1T-TiTe2 [#164]
functional: DFT (r2SCAN)
√⟨v_F²⟩: 4.70 10⁵ m/s
ωp,a: 3.56 eV
plasma frequency along the b axis: 3.56 eV
plasma frequency for light polarized along c: 2.15 eV

Nb3Te2 [#139]
functional: DFT (r2SCAN)
√⟨v_F²⟩: 5.50 10⁵ m/s
ωp,a: 4.90 eV
plasma frequency along the b axis: 4.90 eV
plasma frequency for light polarized along c: 1.22 eV

Sc3TiN4 [Pm-3m]
functional: DFT (r2SCAN)
√⟨v_F²⟩: 7.01 10⁵ m/s
ωp,a: 4.40 eV
plasma frequency along the b axis: 4.40 eV
plasma frequency for light polarized along c: 4.40 eV

Sc3Sb2Se [#71]
functional: DFT (r2SCAN)
√⟨v_F²⟩: 5.82 10⁵ m/s
ωp,a: 3.56 eV
plasma frequency along the b axis: 3.81 eV
plasma frequency for light polarized along c: 3.53 eV

Pd4Ti3 [#139]
functional: DFT (r2SCAN)
√⟨v_F²⟩: 2.87 10⁵ m/s
ωp,a: 3.77 eV
plasma frequency along the b axis: 3.77 eV
plasma frequency for light polarized along c: 2.47 eV

Au3Pd4 [#12]
functional: DFT (r2SCAN)
√⟨v_F²⟩: 3.42 10⁵ m/s
ωp,a: 4.61 eV
plasma frequency along the b axis: 5.00 eV
plasma frequency for light polarized along c: 4.52 eV

Ta2V3Ge [P63/mmc]
functional: DFT (r2SCAN)
√⟨v_F²⟩: 2.25 10⁵ m/s
ωp,a: 2.84 eV
plasma frequency along the b axis: 2.84 eV
plasma frequency for light polarized along c: 3.66 eV

RuSc5 [#12]
functional: DFT (r2SCAN)
√⟨v_F²⟩: 1.99 10⁵ m/s
ωp,a: 1.73 eV
plasma frequency along the b axis: 2.16 eV
plasma frequency for light polarized along c: 1.90 eV

A15 Mo3Si [Pm-3n]
functional: DFT (r2SCAN)
√⟨v_F²⟩: 6.43 10⁵ m/s
ωp,a: 5.75 eV
plasma frequency along the b axis: 5.75 eV
plasma frequency for light polarized along c: 5.75 eV

GaAg2Ca [#62]
functional: DFT (r2SCAN)
√⟨v_F²⟩: 4.55 10⁵ m/s
ωp,a: 2.09 eV
plasma frequency along the b axis: 3.54 eV
plasma frequency for light polarized along c: 2.79 eV

Chevrel-phase Mo3Te4
functional: DFT (r2SCAN)
√⟨v_F²⟩: 1.89 10⁵ m/s
ωp,a: 1.09 eV
plasma frequency along the b axis: 1.09 eV
plasma frequency for light polarized along c: 0.67 eV

Au5Sr7 [#12]
functional: DFT (r2SCAN)
√⟨v_F²⟩: 3.96 10⁵ m/s
ωp,a: 2.44 eV
plasma frequency along the b axis: 2.26 eV
plasma frequency for light polarized along c: 2.52 eV

GaNi4Ge3 [#26]
functional: DFT (r2SCAN)
√⟨v_F²⟩: 4.93 10⁵ m/s
ωp,a: 6.01 eV
plasma frequency along the b axis: 2.85 eV
plasma frequency for light polarized along c: 3.91 eV

Chevrel phase Mo6LiSe8 [#148]
functional: DFT (r2SCAN)
√⟨v_F²⟩: 1.51 10⁵ m/s
ωp,a: 1.39 eV
plasma frequency along the b axis: 1.39 eV
plasma frequency for light polarized along c: 1.16 eV

Zr4Ir2N [Fd-3m]
functional: DFT (r2SCAN)
√⟨v_F²⟩: 2.09 10⁵ m/s
ωp,a: 2.15 eV
plasma frequency along the b axis: 2.15 eV
plasma frequency for light polarized along c: 2.15 eV

PtTa [#51]
functional: DFT (r2SCAN)
√⟨v_F²⟩: 5.96 10⁵ m/s
ωp,a: 4.17 eV
plasma frequency along the b axis: 6.71 eV
plasma frequency for light polarized along c: 3.66 eV

Mo6PbS8 Chevrel phase
functional: DFT (r2SCAN)
√⟨v_F²⟩: 1.46 10⁵ m/s
ωp,a: 1.15 eV
plasma frequency along the b axis: 1.15 eV
plasma frequency for light polarized along c: 1.49 eV

WB4 [P63/mmc]
functional: DFT (r2SCAN)
√⟨v_F²⟩: 6.06 10⁵ m/s
ωp,a: 2.25 eV
plasma frequency along the b axis: 2.25 eV
plasma frequency for light polarized along c: 4.81 eV

Al2Ni4Mg3 [#164]
functional: DFT (r2SCAN)
√⟨v_F²⟩: 5.29 10⁵ m/s
ωp,a: 5.03 eV
plasma frequency along the b axis: 5.03 eV
plasma frequency for light polarized along c: 3.35 eV

BaBiO3 [Pm-3m]
functional: DFT (r2SCAN)
√⟨v_F²⟩: 8.10 10⁵ m/s

Nb2S [#12]
functional: DFT (r2SCAN)
√⟨v_F²⟩: 2.92 10⁵ m/s
ωp,a: 2.77 eV
plasma frequency along the b axis: 2.67 eV
plasma frequency for light polarized along c: 2.45 eV

Pd3Tl2S2 [R-3m]
functional: DFT (r2SCAN)
√⟨v_F²⟩: 3.63 10⁵ m/s
ωp,a: 2.94 eV
plasma frequency along the b axis: 2.94 eV
plasma frequency for light polarized along c: 2.70 eV

Co2CuS4 [#227]
functional: DFT (r2SCAN)
√⟨v_F²⟩: 2.43 10⁵ m/s
ωp,a: 2.52 eV
plasma frequency along the b axis: 2.52 eV
plasma frequency for light polarized along c: 2.52 eV

Nb3Ti2 [#139]
functional: DFT (r2SCAN)
√⟨v_F²⟩: 3.08 10⁵ m/s
ωp,a: 4.92 eV
plasma frequency along the b axis: 4.92 eV
plasma frequency for light polarized along c: 3.29 eV